{"formula": "Sr₂HfPtO₆", "sg": "No. 12", "case": "neutral Sr vacancy defect, 30-atom cell, from the pure elements", "xc": "MACE-MPA-0 (machine-learned potential)", "energy of formation [eV]": 6.72}
{"formula": "(101) ordered Zr₂Ge₀.₅Si₀.₅ surface", "sg": "No. 124", "case": "6.2 Å film", "xc": "GGA-PBEsol", "γ_surf [J/m2]": 2.12}
{"formula": "(110) SnTe₂ surface", "sg": "No. 205", "case": "10.6 Å film", "xc": "HSE", "computed minimum direct band gap [eV]": 0.997}
{"formula": "LiLa2O3H", "sg": "Immm", "case": "(010) surface, 9.3 Å film", "xc": "GGA-PBEsol", "γ_surf [J/m2]": 1.07}
{"formula": "NiGa2O4", "sg": "I41/amd", "case": "Pb substituting for Ga, 1 in 8", "xc": "GGA-PBEsol", "cell parameter a [Å]": 5.980, "unit cell dimension c [Å]": 8.402, "mean distance between the dopant and its 6 nearest neighbours [Å]": 2.194, "per-atom volume change ΔV/V0 [%]": 4.269}
{"formula": "MgPd₂Cu", "case": "slab cut parallel to the (110) plane, about 11 Å thick, with Au for the outermost Cu", "xc": "WC", "electronic DOS in a window of about ±0.2 eV centered on the Fermi energy [states/eV per atom]": 0.251}
{"formula": "RbAg2Cl3", "sg": "Immm", "case": "(010) surface, 8.2 Å film", "xc": "HSEsol", "computed minimum direct band gap [eV]": 3.598}
{"formula": "InGa3Al8As12", "sg": "Cm", "xc": "LDA", "average electron effective mass [m₀]": 0.08}
{"formula": "(001) ZrGe surface", "sg": "No. 62", "case": "10.7 Å film", "xc": "HSE", "computed bandgap energy [eV]": 0.00, "expt.": "bulk ZrGe (Pnma): band gap = 0 eV (metallic, no gap)"}
{"formula": "CrFe₅Ni₆", "sg": "No. 12", "xc": "BEEF-vdW", "remark": "doubtful", "net magnetic moment μ [μB/atom]": 1.11}
{"formula": "FeCoNi5Pt", "sg": "Immm", "xc": "EAM (force field)", "vt (polycrystal) [km/s]": 2.515, "θD^el [K]": 375.5}
{"formula": "SnPtGe", "sg": "No. 216", "case": "substitutional Bi on the Ge site, 1 in 8", "xc": "r²SCAN+SOC", "remark": "doubtful: it includes the strain energy of another functional's geometry", "substitution energy [eV]": 0.90}
{"formula": "Ca₅TaN₄F₂", "sg": "No. 38", "case": "neutral N vacancy defect (4-fold site), 36-atom cell, from the pure elements", "xc": "GGA-PBEsol", "remark": "doubtful: the cell isn't fully relaxed", "energy of formation [eV]": 3.32}
{"formula": "Bi₂Si₂O₇", "sg": "No. 12", "xc": "r²SCAN", "enthalpy of formation [eV atom⁻¹]": -2.28}
{"formula": "(100) AgNbSe₃ surface", "sg": "No. 63", "case": "5.2 Å film", "xc": "GAM", "electronic DOS in a window of about ±0.2 eV centered on the Fermi energy [states/eV per atom]": 0.584}
{"formula": "Sr₂IrCoSi₂", "sg": "No. 115", "case": "neutral Si vacancy defect, 24-atom cell", "xc": "r²SCAN", "electronic DOS in a window of about ±0.4 eV centered on the Fermi energy [states/eV per atom]": 0.617}
{"formula": "Mg4BiSbP2O12", "sg": "Amm2", "xc": "SOGGA11", "average electron effective mass [m₀]": 1.10}
{"formula": "HfZrAg", "sg": "I4mm", "case": "(110) surface, 11.3 Å film", "xc": "PET-OMat-S (machine-learned potential)", "γ_surf [J/m2]": 1.66}
{"formula": "Mg₅Sn₂", "sg": "No. 15", "case": "neutral Mg vacancy defect (11-fold site), 28-atom cell", "xc": "r²SCAN", "electronic DOS in a window of about ±0.4 eV centered on the Fermi energy [states/eV per atom]": 0.318}
{"formula": "La2PtPd2", "sg": "Immm", "case": "(010) surface, 13.3 Å film", "xc": "r²SCAN+SOC", "remark": "doubtful: it includes the strain energy of another functional's geometry", "γ_surf [J/m2]": 0.98}
{"formula": "ZrTiGe", "sg": "No. 189", "xc": "r²SCAN", "ρ_calc [g/cm3]": 6.273, "average distance from each atom to its closest neighbor [Å]": 2.744, "cell parameter a [Å]": 7.309, "unit cell dimension c [Å]": 3.634, "average distance from Zr to its 11 nearest neighbors [Å]": 2.984, "average distance from Ti to its 11 nearest neighbors [Å]": 3.014}
{"formula": "VSe₂H", "sg": "No. 160", "case": "freestanding sheet, 2 layers", "xc": "vdW-DF3-opt1", "ionization potential [eV]": 5.76}
{"formula": "Y₃Pd₁₂Ag", "sg": "No. 123", "xc": "r²SCAN", "electronic DOS in a window of about ±0.4 eV centered on the Fermi energy [states/eV per atom]": 0.615}
{"formula": "(100) Y₂Pd₂Au surface", "sg": "No. 127", "case": "7.4 Å film", "xc": "LDA", "vacuum work function [eV]": 3.62}
{"formula": "(11-20) BaFeTeO₆ surface", "sg": "No. 149", "case": "5.1 Å film", "xc": "HSE", "EA [eV]": 4.81}
{"formula": "CuTa₂O₆", "sg": "No. 44", "case": "substitutional Nb on the Ta site, 1 in 8", "xc": "WC", "total spin magnetic moment of the cell [μ_B]": 1.901, "maximum local spin moment [μ_B]": 0.503}
{"formula": "(110) Mg₂PdBi surface", "sg": "No. 123", "case": "4.6 Å film", "xc": "HSE", "remark": "doubtful: it includes the strain energy of another functional's geometry", "γ_surf [J/m2]": 0.68}
{"formula": "(110) Ti₂Ag₃ surface", "sg": "No. 129", "case": "4.7 Å film", "xc": "PBEsol+SOC", "net magnetic moment μ [μB/atom]": 0.36}
{"formula": "Zr₃SSe₅", "sg": "No. 156", "case": "neutral S vacancy defect, 36-atom cell", "xc": "HSE06+D3(BJ)", "remark": "doubtful: the moment doesn't fit the electron count, so bands are partly filled on this k-mesh", "computed energy of the lowest unoccupied state relative to the highest occupied state [eV]": 0.000, "total spin magnetic moment of the cell [μ_B]": 1.5, "maximum local spin moment [μ_B]": 0.189}
{"formula": "(100) Sc₂Ru₃In surface", "sg": "No. 65", "case": "8.8 Å film", "xc": "PET-OMAD-S (machine-learned potential)", "γ_surf [J/m2]": 1.95}
{"formula": "ordered InTe₀.₂₅Se₀.₅S₀.₂₅", "sg": "No. 6", "xc": "r²SCAN+D3(BJ)", "average volume per atom [Å3/atom]": 30.7}
{"formula": "Rb₂MgCl₂I₂", "sg": "No. 139", "xc": "GGA-PBEsol", "remark": "without LO-TO splitting", "ω_max(Γ) [cm^-1]": 220}